DFT results

When Ge(100)-(2×1) slab, one OH plus one H per dimer, every OH on the same row side, after F substitution of 1.6 OH per square nanometre (1.28 nm² cell) is calculated with r2SCAN+rVV10 (remark: from a provisional projection), the initial-state average ICOHP of the back bonds to Ge left unbroken, for surface Ge that gains 1 added F neighbours is -5.08 eV and the mean ICOHP of the intact Ge–Ge back bonds after modification, for surface Ge bonded to 1 added F is -5.14 eV.